First-principles data

zirconium beryllium boride (Zr3BeB5) in P2/m, #10
functional: DFT-r2SCAN
shear modulus: 217 GPa
modulus of elasticity: 489 GPa

AcMoO3 in Pnma
functional: r²SCAN+U
shear modulus: 68 GPa
modulus of elasticity: 180 GPa

SrTe3O8 in P42/m, #84
functional: r²SCAN+rVV10
shear modulus: 35 GPa
modulus of elasticity: 95 GPa

scandium nitride (Sc6N7) in P-3m1, #164
functional: DFT-r2SCAN
shear modulus: 145 GPa
modulus of elasticity: 351 GPa

BaGe2Te3Se2 in Fd-3m, #227
functional: r²SCAN+rVV10
shear modulus: 16 GPa
modulus of elasticity: 40 GPa

LiBiS2 in R-3m
functional: DFT-r2SCAN
shear modulus: 26 GPa
modulus of elasticity: 67 GPa

PdPtSi in P-62m
functional: DFT-r2SCAN
shear modulus: 55 GPa
modulus of elasticity: 152 GPa

barium cobalt nitride (BaCoN) in Pnma, #62
functional: DFT-r2SCAN
shear modulus: 23 GPa
modulus of elasticity: 60 GPa

Zr4Si7 in P-4m2
functional: DFT-r2SCAN
shear modulus: 102 GPa
modulus of elasticity: 243 GPa

Sr3BaCs4As4O12 in P3, #143
functional: DFT-r2SCAN
shear modulus: 20 GPa
modulus of elasticity: 49 GPa

YTh2H6 in Immm
functional: DFT-PBEsol
shear modulus: 29 GPa
modulus of elasticity: 79 GPa

Ni2Nd3Sb3O14 in C2, #5
functional: r²SCAN+U
shear modulus: 93 GPa
modulus of elasticity: 237 GPa